Relaxed structures from a DFT study of an O vacancy near the interface of nitrided SiO2 on Si(001)

They can include metastable forms and reference structures, such as a clean host or a free molecule. Learned potentials proposed many of the starting structures, and made any amorphous part.

A periodic cell (H5N9O78Si169, charge +1, net moment 1 μB), relaxed in r2SCAN:
261
Lattice="12.1738 0 0 0 12.1738 0 0.1774 0.0424 29.7856" pbc="T T T"
O 0.752 5.768 0.136
O 4.858 9.831 0.153
O 7.211 2.586 0.339
Si 10.694 11.717 0.332
Si 1.613 0.28 0.367
Si 8.758 3.051 0.566
O 1.293 3.405 0.648
Si 4.037 5.375 0.551
Si 10.77 7.886 0.589
Si 6.357 10.351 0.586
Si 5.775 1.906 0.673
Si 8.492 6.983 0.721
Si 3.405 9.262 0.689
Si 0.079 6.345 1.555
Si 9.794 1.257 1.743
Si 1.416 2.207 1.755
Si 10.939 9.873 1.821
Si 4.857 3.665 1.918
Si 8.615 4.964 1.907
Si 3.756 7.285 1.874
Si 7.348 8.635 1.899
Si 6.105 0.019 2.002
Si 2.42 10.92 1.961
Si 11.647 1.838 3.104
Si 10.567 5.442 3.094
Si 1.84 6.757 3.124
Si 8.026 0.61 3.215
Si 6.742 4.32 3.207
Si 5.557 7.917 3.238
Si 9.16 9.281 3.246
Si 0.597 10.302 3.246
Si 3.084 2.968 3.259
Si 4.241 11.628 3.294
Si 0.042 0.026 4.541
Si 7.382 2.47 4.545
Si 11.064 3.65 4.53
Si 2.434 4.887 4.496
Si 9.861 7.325 4.456
Si 6.152 6.107 4.609
Si 1.258 8.505 4.594
Si 4.905 9.754 4.579
Si 3.705 1.24 4.691
Si 8.581 11.025 4.669
Si 9.217 3.077 5.894
Si 0.668 4.279 5.921
Si 4.275 5.49 5.888
Si 8.03 6.721 5.875
Si 11.606 7.921 5.926
Si 3.091 9.135 5.934
Si 6.728 10.38 5.947
Si 1.845 0.62 5.961
Si 5.579 1.855 5.954
Si 10.435 11.61 5.965
Si 6.149 0.023 7.319
Si 9.815 1.268 7.297
Si 1.272 2.471 7.305
Si 4.923 3.69 7.283
Si 8.609 4.906 7.271
Si 0.055 6.104 7.29
Si 3.7 7.304 7.288
Si 7.384 8.534 7.266
Si 11.028 9.754 7.3
Si 2.482 10.959 7.298
Si 7.994 0.63 8.645
Si 6.761 4.314 8.627
Si 5.547 7.917 8.625
Si 9.192 9.151 8.646
Si 11.63 1.87 8.666
Si 3.104 3.075 8.655
Si 10.416 5.517 8.656
Si 1.879 6.713 8.659
Si 0.679 10.341 8.668
Si 4.31 11.583 8.651
Si 0.076 0.016 9.994
Si 3.697 1.237 9.999
Si 7.378 2.47 9.97
Si 11.042 3.706 10.016
Si 2.522 4.91 10.034
Si 6.163 6.126 10.027
Si 9.799 7.338 10.03
Si 1.274 8.521 10.048
Si 4.915 9.739 9.996
Si 8.589 10.973 10.008
Si 5.542 1.861 11.307
Si 9.202 3.098 11.329
Si 6.743 10.35 11.339
Si 10.434 11.574 11.344
Si 1.89 0.609 11.376
Si 0.699 4.295 11.386
Si 4.342 5.552 11.414
Si 7.983 6.726 11.406
Si 11.611 7.939 11.413
Si 3.102 9.133 11.403
Si 9.849 1.264 12.631
Si 6.095 12.189 12.641
Si 1.331 2.453 12.717
Si 5.003 3.685 12.686
Si 8.6 4.878 12.749
Si 12.234 6.103 12.758
Si 3.733 7.37 12.839
Si 7.356 8.562 12.754
Si 11.01 9.785 12.771
Si 2.449 10.947 12.764
Si 7.968 0.664 13.862
Si 11.667 1.83 14.039
Si 3.21 3.059 14.026
Si 6.787 4.263 14.123
Si 10.431 5.427 14.124
Si 9.169 9.195 14.112
Si 4.297 11.565 14.062
Si 1.847 6.744 14.151
Si 5.587 7.996 14.218
Si 0.631 10.362 14.197
Si 8.543 11.146 15.325
Si 3.786 1.238 15.399
Si 7.423 2.367 15.364
Si 2.543 4.849 15.364
Si 9.805 7.296 15.374
Si 12.215 0.067 15.518
Si 11.062 3.582 15.488
Si 6.186 6.062 15.508
Si 1.203 8.533 15.601
Si 5.005 9.905 15.588
Si 10.147 0.025 16.679
Si 1.884 0.929 16.742
Si 5.782 1.302 16.657
Si 9.383 2.431 16.669
Si 0.9 3.881 16.712
Si 4.186 5.827 16.735
Si 7.954 6.991 16.741
Si 3.214 8.904 16.814
Si 6.668 11.25 16.772
Si 11.401 8.062 16.882
O 3.727 7.366 17.023
O 7.3 8.515 17.038
H 10.811 9.43 16.951
O 1.405 2.416 17.28
H 5.593 1.899 18.005
O 0.746 4.91 17.963
O 2.335 12.156 18.006
O 9.018 3.249 18.088
O 4.228 5.169 18.228
N 10.028 11.367 18.219
O 0.451 10.44 18.396
N 7.264 10.809 18.434
N 3.039 9.497 18.452
Si 7.075 9.11 18.551
Si 1.982 10.799 18.826
Si 8.409 6.677 19.037
O 5.587 8.739 19.023
O 8.191 1.117 19.24
Si 11.182 7.443 19.228
Si 11.225 10.556 19.197
Si 8.583 11.689 19.174
Si 8.37 2.716 19.483
Si 0.843 5.227 19.547
O 7.133 5.829 19.531
O 8.132 8.263 19.462
Si 4.096 8.747 19.619
Si 3.811 5.598 19.746
N 9.948 6.188 19.67
O 0.42 6.793 19.743
O 6.89 3.284 19.873
O 3.727 7.203 19.952
N 10.889 8.995 20
O 2.342 4.991 20.093
O 11.882 4.329 20.272
O 1.99 11.047 20.418
O 11.329 11.611 20.448
Si 6.539 4.726 20.543
Si 10.365 4.783 20.693
O 4.944 4.924 20.687
N 9.372 3.311 20.775
O 4.075 9.636 20.979
Si 9.848 11.69 21.163
Si 2.931 10.578 21.646
Si 10.555 9.037 21.722
O 7.343 4.992 21.929
O 9.624 0.868 21.953
O 10.496 5.294 22.245
O 9.919 10.461 22.191
Si 9.262 2.394 22.276
O 9.412 8.035 22.274
O 3.473 11.941 22.317
O 11.914 8.754 22.547
O 2.175 9.683 22.747
O 5.843 0.536 23.069
O 7.83 2.281 23.072
O 10.404 2.924 23.279
Si 7.025 5.615 23.386
Si 10.997 4.409 23.511
O 5.433 5.449 23.459
Si 4.312 0.328 23.562
O 0.431 4.375 23.592
O 7.365 7.189 23.566
Si 0.897 9.187 23.579
Si 8.707 8.094 23.747
Si 6.983 1.234 23.994
O 2.888 5.221 24.003
O 3.846 1.774 24.166
O 8.384 9.587 24.328
O 7.906 0.048 24.545
O 7.787 4.766 24.537
O 1.261 7.91 24.504
Si 4.363 5.407 24.635
O 0.438 10.373 24.562
Si 1.561 4.622 24.706
H 9.594 7.441 24.703
O 4.197 11.402 24.747
O 10.382 4.949 24.901
O 10.288 11.414 25.019
Si 8.73 10.968 25.12
O 6.178 1.94 25.257
Si 4.622 2.452 25.449
O 4.646 4.074 25.518
O 4.527 6.787 25.464
O 1.864 3.289 25.563
Si 8.973 4.62 25.633
Si 11.659 10.937 25.721
O 1.071 5.658 25.823
Si 0.824 7.226 25.904
O 5.372 9.381 25.909
Si 4.377 10.652 26.148
O 11.435 7.395 26.246
O 9.016 3.128 26.264
Si 5.254 7.845 26.453
O 0.315 12.075 26.505
O 2.985 10.019 26.707
O 8.384 10.772 26.689
O 8.74 5.66 26.829
O 6.721 7.329 26.823
N 3.762 2.034 26.908
O 11.256 9.865 26.856
Si 2.283 2.929 27.083
O 1.653 7.82 27.148
O 9.187 8.21 27.298
Si 10.788 8.406 27.318
O 4.867 11.742 27.265
O 10.784 1.512 27.516
Si 8.142 6.993 27.488
Si 9.37 2.27 27.596
H 7.253 1.323 27.75
O 4.253 7.925 27.733
Si 2.839 8.733 27.692
Si 12.228 0.86 27.778
O 1.151 2.024 27.764
N 8.219 1.043 27.869
Si 4.205 0.837 28.05
O 2.337 4.248 28.052
Si 8.443 11.541 28.108
O 9.506 3.328 28.841
O 11.348 8.131 28.8
O 9.863 11.325 28.895
O 2.946 0.394 28.977
O 5.333 1.482 29.022
O 7.299 10.83 29.011
O 7.938 6.741 29.063
H 5.13 5.617 29.183
O 2.542 9.16 29.215
N 0.207 0.107 29.358
Si 2.093 4.695 29.605

A periodic cell (H5N9O78Si169), relaxed in r2SCAN:
261
Lattice="12.1738 0 0 0 12.1738 0 0.1774 0.0424 29.7856" pbc="T T T"
O 0.745 5.815 0.119
O 4.861 9.829 0.093
Si 1.661 0.338 0.388
O 7.219 2.612 0.373
Si 10.719 11.749 0.363
Si 8.76 3.089 0.605
Si 4.03 5.394 0.57
Si 10.743 7.929 0.611
Si 6.346 10.359 0.591
Si 5.77 1.959 0.702
O 1.249 3.453 0.678
Si 3.396 9.29 0.653
Si 8.485 7.002 0.78
Si 0.065 6.377 1.548
Si 9.793 1.278 1.747
Si 1.424 2.241 1.771
Si 10.937 9.901 1.843
Si 4.856 3.697 1.943
Si 8.616 4.985 1.946
Si 3.741 7.32 1.854
Si 7.332 8.661 1.919
Si 2.435 10.939 1.95
Si 6.084 0.036 1.981
Si 11.653 1.839 3.113
Si 10.578 5.457 3.108
Si 1.835 6.769 3.117
Si 8.014 0.613 3.208
Si 6.738 4.336 3.236
Si 5.538 7.928 3.242
Si 0.612 10.309 3.246
Si 3.082 2.989 3.277
Si 9.154 9.297 3.264
Si 4.242 11.635 3.301
Si 0.042 0.022 4.539
Si 7.373 2.465 4.54
Si 11.064 3.65 4.527
Si 2.426 4.9 4.496
Si 9.857 7.335 4.458
Si 6.137 6.121 4.614
Si 1.254 8.509 4.591
Si 4.895 9.76 4.581
Si 3.699 1.24 4.69
Si 8.567 11.036 4.672
Si 9.211 3.066 5.888
Si 0.665 4.272 5.921
Si 4.268 5.485 5.893
Si 8.026 6.72 5.875
Si 11.606 7.915 5.927
Si 3.088 9.124 5.938
Si 1.841 0.609 5.962
Si 5.573 1.843 5.955
Si 6.721 10.37 5.953
Si 10.431 11.602 5.964
Si 9.806 1.256 7.289
Si 1.263 2.456 7.295
Si 4.915 3.674 7.276
Si 8.598 4.892 7.258
Si 0.046 6.09 7.282
Si 3.695 7.292 7.287
Si 7.381 8.523 7.266
Si 11.019 9.741 7.296
Si 2.47 10.942 7.296
Si 6.137 12.182 7.319
Si 7.987 0.605 8.642
Si 3.096 3.044 8.644
Si 6.755 4.283 8.62
Si 10.407 5.49 8.646
Si 5.549 7.888 8.622
Si 4.299 11.555 8.65
Si 11.621 1.849 8.657
Si 1.875 6.682 8.651
Si 9.189 9.127 8.651
Si 0.67 10.316 8.667
Si 3.678 1.207 9.991
Si 7.367 2.439 9.968
Si 11.029 3.679 10.005
Si 2.511 4.87 10.022
Si 6.158 6.087 10.019
Si 9.79 7.299 10.025
Si 1.264 8.481 10.036
Si 4.912 9.705 9.985
Si 8.583 10.947 10.008
Si 0.059 12.166 9.982
Si 5.524 1.814 11.298
Si 9.197 3.055 11.324
Si 6.737 10.312 11.335
Si 10.43 11.543 11.346
Si 1.866 0.577 11.366
Si 0.687 4.253 11.373
Si 4.338 5.491 11.398
Si 7.978 6.666 11.402
Si 11.609 7.882 11.406
Si 3.101 9.077 11.38
Si 9.847 1.232 12.639
Si 6.077 12.147 12.637
Si 1.306 2.419 12.715
Si 4.992 3.629 12.687
Si 7.34 8.502 12.73
Si 11.012 9.732 12.747
Si 2.44 10.894 12.716
Si 8.596 4.817 12.761
Si 12.221 6.041 12.763
Si 3.714 7.297 12.813
Si 7.955 0.631 13.854
Si 3.186 3.017 14.018
Si 4.262 11.507 14.033
Si 11.654 1.804 14.063
Si 6.787 4.164 14.128
Si 10.432 5.343 14.144
Si 1.841 6.669 14.146
Si 9.168 9.123 14.064
Si 5.571 7.897 14.175
Si 0.651 10.284 14.157
Si 8.512 11.062 15.248
Si 9.803 7.237 15.347
Si 3.773 1.192 15.368
Si 7.421 2.287 15.423
Si 2.519 4.784 15.393
Si 6.178 5.972 15.482
Si 4.916 9.779 15.512
Si 0.095 12.166 15.459
Si 11.02 3.514 15.578
Si 1.196 8.46 15.586
Si 10.193 12.104 16.543
Si 5.762 1.164 16.63
Si 6.563 11.088 16.627
Si 1.897 0.872 16.711
Si 9.38 2.219 16.746
Si 4.192 5.751 16.723
Si 7.965 6.874 16.698
Si 0.879 3.816 16.761
Si 3.183 8.806 16.823
Si 11.396 8.004 16.855
H 10.822 9.377 16.915
O 7.244 8.357 17.021
O 3.719 7.28 17.06
O 1.398 2.337 17.295
O 2.385 12.071 17.943
H 5.577 1.671 18.018
O 0.727 4.805 18.053
N 9.979 11.269 18.11
O 4.288 5.086 18.214
O 9.172 2.817 18.309
N 7.17 10.656 18.306
Si 8.344 11.925 18.264
O 0.448 10.432 18.368
Si 7.04 8.972 18.522
N 3.01 9.401 18.472
Si 1.988 10.75 18.797
Si 8.467 6.54 18.989
O 5.567 8.665 19.067
Si 11.185 10.57 19.098
Si 11.223 7.448 19.218
O 7.306 5.503 19.425
O 8.079 8.095 19.436
Si 0.913 5.239 19.6
Si 4.074 8.657 19.646
Si 3.91 5.494 19.742
N 10.019 6.169 19.698
O 0.49 6.824 19.718
Si 8.641 2.508 19.798
N 10.861 9.032 19.914
O 3.807 7.092 19.998
O 8.834 0.833 20.117
O 7.103 3 20.088
O 2.419 4.945 20.102
O 11.319 11.747 20.266
O 2.013 11.076 20.377
O 11.995 4.431 20.48
Si 6.674 4.526 20.539
O 5.071 4.75 20.617
Si 10.457 4.855 20.824
N 9.584 3.321 20.983
O 3.997 9.541 21.013
Si 9.97 12.166 21.051
Si 10.273 9.334 21.512
O 9.377 10.725 21.478
Si 2.884 10.551 21.633
O 7.434 4.978 21.906
O 9.265 8.26 22.149
O 10.223 0.969 22.278
O 3.488 11.873 22.345
O 10.474 5.451 22.358
Si 9.535 2.425 22.503
O 11.532 9.44 22.531
O 1.988 9.686 22.658
O 5.863 0.649 22.988
O 8.037 2.168 23.108
O 5.514 5.505 23.384
Si 7.114 5.594 23.365
Si 4.352 0.365 23.525
Si 0.645 9.417 23.5
O 10.516 3.12 23.55
O 7.535 7.133 23.648
O 0.426 4.718 23.718
Si 11.002 4.653 23.672
Si 8.794 8.162 23.704
O 2.965 5.29 23.906
Si 7.01 1.244 23.979
O 3.846 1.805 24.127
O 0.75 8.02 24.329
O 8.427 9.621 24.331
O 7.8 4.667 24.503
H 9.865 7.598 24.517
Si 4.434 5.472 24.554
O 0.497 10.587 24.59
O 7.797 12.174 24.596
Si 1.656 4.835 24.738
O 4.354 11.48 24.747
O 10.316 5.153 25.038
O 10.258 11.507 25
O 6.193 2.007 25.196
Si 8.721 10.992 25.157
Si 4.633 2.509 25.398
O 4.68 4.135 25.441
O 4.599 6.863 25.359
O 1.872 3.472 25.573
Si 8.915 4.634 25.682
Si 11.61 10.987 25.727
O 1.39 5.965 25.842
Si 0.713 7.407 25.837
O 5.395 9.449 25.966
Si 4.481 10.783 26.18
O 9.047 3.141 26.285
O 11.387 7.238 26.392
Si 5.185 7.904 26.453
O 0.235 12.036 26.631
O 11.132 9.766 26.658
O 8.415 10.782 26.727
O 3.061 10.269 26.759
N 3.772 2.112 26.865
O 8.498 5.619 26.864
O 1.472 8.298 26.933
O 6.588 7.377 26.988
Si 2.29 3 27.067
O 9.105 8.153 27.268
Si 10.703 8.369 27.314
O 4.988 11.89 27.269
O 10.801 1.588 27.581
Si 9.373 2.31 27.644
Si 8.031 6.984 27.555
O 4.045 7.948 27.602
Si 2.754 8.936 27.628
O 1.168 2.045 27.688
Si 12.229 0.907 27.838
H 7.267 1.335 27.835
N 8.24 1.061 27.904
Si 4.235 0.946 28.046
O 2.329 4.276 28.083
Si 8.481 11.561 28.145
O 11.255 8.266 28.816
O 9.479 3.388 28.866
O 9.925 11.349 28.884
O 2.979 0.473 28.967
O 5.331 1.63 29.017
O 7.346 10.839 29.045
O 7.921 6.738 29.131
H 5.098 5.626 29.179
O 2.503 9.237 29.188
N 0.237 0.176 29.408
Si 2.082 4.726 29.635

A periodic cell (H5N9O78Si169, charge +2), relaxed in r2SCAN:
261
Lattice="12.1738 0 0 0 12.1738 0 0.1774 0.0424 29.7856" pbc="T T T"
O 0.759 5.753 0.15
O 4.86 9.828 0.172
Si 1.622 0.274 0.386
O 7.204 2.589 0.381
Si 10.701 11.731 0.354
Si 8.747 3.07 0.578
O 1.318 3.392 0.643
Si 4.046 5.382 0.556
Si 10.784 7.881 0.588
Si 6.356 10.357 0.594
Si 5.768 1.908 0.694
Si 8.505 6.986 0.722
Si 3.412 9.251 0.709
Si 0.088 6.343 1.56
Si 9.793 1.275 1.756
Si 1.421 2.213 1.768
Si 10.939 9.874 1.826
Si 4.852 3.677 1.935
Si 8.608 4.977 1.929
Si 3.765 7.278 1.901
Si 7.349 8.636 1.9
Si 6.099 0.02 2.023
Si 2.421 10.915 1.978
Si 11.644 1.856 3.109
Si 10.565 5.455 3.099
Si 1.837 6.766 3.131
Si 8.022 0.625 3.218
Si 6.734 4.332 3.218
Si 5.56 7.928 3.247
Si 9.155 9.293 3.244
Si 3.08 2.983 3.271
Si 0.587 10.315 3.25
Si 4.233 11.636 3.306
Si 0.031 0.042 4.545
Si 11.052 3.665 4.536
Si 2.422 4.9 4.506
Si 9.85 7.337 4.458
Si 7.369 2.482 4.554
Si 6.144 6.117 4.621
Si 1.249 8.515 4.596
Si 4.901 9.762 4.59
Si 3.693 1.252 4.7
Si 8.573 11.037 4.67
Si 9.202 3.098 5.894
Si 0.65 4.301 5.92
Si 4.261 5.511 5.888
Si 8.017 6.743 5.878
Si 11.589 7.947 5.92
Si 3.075 9.153 5.932
Si 6.718 10.404 5.95
Si 1.828 0.64 5.96
Si 5.564 1.871 5.958
Si 10.421 11.632 5.963
Si 6.13 0.042 7.325
Si 9.795 1.29 7.296
Si 1.246 2.492 7.298
Si 4.901 3.708 7.282
Si 8.589 4.926 7.271
Si 12.208 6.131 7.28
Si 3.682 7.323 7.287
Si 7.367 8.555 7.268
Si 11.01 9.776 7.296
Si 2.462 10.978 7.293
Si 7.974 0.662 8.642
Si 3.071 3.105 8.641
Si 6.734 4.346 8.619
Si 10.393 5.553 8.643
Si 1.85 6.744 8.644
Si 5.519 7.949 8.62
Si 9.171 9.182 8.639
Si 4.283 11.604 8.645
Si 11.607 1.9 8.661
Si 0.656 10.371 8.659
Si 12.219 0.044 9.984
Si 3.65 1.26 9.974
Si 7.35 2.504 9.96
Si 11.021 3.745 9.998
Si 2.483 4.94 10.013
Si 6.133 6.157 10.02
Si 9.775 7.369 10.019
Si 1.251 8.552 10.031
Si 4.878 9.763 9.997
Si 8.564 11.001 9.999
Si 5.492 1.898 11.261
Si 9.178 3.159 11.304
Si 6.713 10.381 11.32
Si 10.403 11.611 11.333
Si 1.851 0.638 11.366
Si 0.669 4.336 11.377
Si 4.289 5.597 11.387
Si 7.954 6.765 11.389
Si 11.589 7.978 11.391
Si 3.055 9.169 11.404
Si 6.029 0.052 12.587
Si 9.809 1.318 12.591
Si 4.944 3.72 12.625
Si 1.285 2.483 12.697
Si 8.579 4.93 12.736
Si 12.215 6.154 12.739
Si 7.332 8.598 12.738
Si 10.986 9.813 12.75
Si 3.687 7.402 12.833
Si 2.387 10.98 12.768
Si 7.894 0.75 13.771
Si 11.611 1.883 14.017
Si 3.176 3.081 13.992
Si 6.721 4.304 14.045
Si 4.256 11.581 14.029
Si 10.414 5.523 14.115
Si 9.148 9.237 14.091
Si 1.8 6.791 14.172
Si 5.556 8.016 14.185
Si 0.561 10.401 14.22
Si 8.486 11.227 15.19
Si 7.32 2.43 15.292
Si 2.518 4.867 15.332
Si 3.733 1.25 15.359
Si 11.035 3.667 15.439
Si 6.167 6.08 15.446
Si 9.804 7.378 15.408
Si 12.078 0.114 15.519
Si 4.97 9.909 15.545
Si 1.147 8.581 15.65
Si 9.934 0.262 16.58
Si 5.737 1.294 16.613
Si 9.287 2.579 16.553
Si 1.804 0.911 16.666
Si 0.887 3.873 16.681
Si 4.183 5.827 16.698
Si 7.93 6.961 16.721
Si 6.652 11.237 16.652
Si 3.209 8.905 16.817
O 3.724 7.365 16.983
Si 11.349 8.154 17
O 7.217 8.448 17.027
H 10.747 9.525 17.125
O 1.363 2.398 17.235
O 0.772 4.874 17.946
O 2.257 12.073 17.868
H 5.58 1.874 17.973
O 8.973 3.236 18.055
O 4.273 5.149 18.174
N 7.47 10.815 18.21
Si 7.172 9.149 18.513
N 3.088 9.487 18.458
O 0.444 10.366 18.639
Si 8.833 11.857 18.596
Si 2.028 10.789 18.823
Si 8.457 6.648 19.011
O 5.692 8.92 19.109
O 8.247 1.062 19.311
Si 11.23 7.355 19.34
O 8.252 8.265 19.373
Si 8.394 2.672 19.472
Si 0.903 5.147 19.535
O 7.171 5.846 19.548
Si 4.175 8.762 19.636
Si 3.877 5.578 19.701
N 9.982 6.108 19.657
O 0.493 6.702 19.742
N 9.982 11.243 19.656
Si 11.462 10.345 19.762
O 6.93 3.272 19.869
O 3.855 7.188 19.871
O 2.416 4.952 20.051
O 11.933 4.248 20.25
N 11.041 8.761 20.311
O 2.212 11.199 20.354
Si 6.587 4.713 20.539
Si 10.413 4.707 20.675
O 4.99 4.898 20.654
N 9.416 3.252 20.754
O 4.05 9.558 21.043
O 11.864 11.227 21.121
Si 10.272 11.616 21.327
Si 2.925 10.563 21.652
O 9.79 0.82 21.896
O 7.369 4.977 21.938
Si 10.459 8.909 21.946
Si 9.325 2.321 22.246
O 10.554 5.243 22.215
O 9.748 10.369 22.207
O 9.286 7.914 22.411
O 3.47 11.864 22.419
O 1.99 9.66 22.602
O 11.706 8.697 22.946
O 7.883 2.165 23.01
O 5.859 0.465 23.109
O 10.423 2.884 23.276
Si 6.994 5.551 23.403
Si 11.021 4.369 23.501
O 5.413 5.301 23.453
Si 4.332 0.28 23.622
O 0.451 4.318 23.597
O 7.218 7.139 23.657
Si 0.883 9.188 23.664
Si 8.569 8.018 23.874
Si 7.017 1.182 23.99
O 2.889 5.196 24.042
O 3.875 1.741 24.194
O 8.31 9.534 24.413
O 7.797 4.716 24.537
O 1.4 7.932 24.555
O 7.959 12.199 24.572
Si 1.559 4.59 24.726
Si 4.37 5.355 24.655
O 0.574 10.395 24.683
H 9.419 7.346 24.848
O 4.216 11.38 24.826
O 10.393 4.93 24.876
O 10.322 11.288 24.997
Si 8.743 10.921 25.146
O 6.221 1.93 25.244
Si 4.658 2.422 25.467
O 4.585 6.746 25.456
O 1.867 3.264 25.592
O 4.647 4.042 25.57
Si 8.993 4.603 25.623
O 1.034 5.64 25.815
Si 11.695 10.925 25.769
Si 0.868 7.218 25.907
O 5.393 9.348 25.952
O 11.474 7.459 26.2
Si 4.399 10.613 26.211
O 9.044 3.116 26.266
Si 5.283 7.803 26.466
O 0.28 12.125 26.528
O 8.421 10.775 26.725
O 8.776 5.645 26.823
O 6.757 7.31 26.839
O 3.008 9.974 26.764
N 3.784 1.998 26.924
O 11.3 9.891 26.946
Si 2.314 2.912 27.102
O 1.679 7.746 27.194
O 9.225 8.2 27.317
Si 10.826 8.409 27.326
O 4.889 11.704 27.33
Si 8.184 6.976 27.488
O 10.795 1.558 27.605
Si 9.369 2.291 27.62
H 7.261 1.327 27.728
O 4.278 7.862 27.748
Si 2.863 8.671 27.722
Si 12.234 0.887 27.817
O 1.184 2.023 27.814
N 8.224 1.057 27.891
Si 4.219 0.814 28.076
O 2.373 4.244 28.058
Si 8.452 11.557 28.132
O 11.38 8.077 28.803
O 9.466 3.37 28.852
O 9.864 11.345 28.929
O 2.96 0.378 29.009
O 5.336 1.479 29.047
O 7.303 10.844 29.03
O 7.976 6.716 29.064
H 5.159 5.626 29.207
O 2.557 9.101 29.246
N 0.216 0.112 29.39
Si 2.108 4.692 29.605
